First-principles data

formula; space group; method; E_f [eV atom⁻¹]
MnMoAl; P4/nmm; PBEsol; -0.1
YAu2Si2; I4/mmm; PBEsol; -0.6
TaZrMoS6; P3m1; rVV10; -1.2
Sc2Al2AsS3; Imm2; LDA; -1.3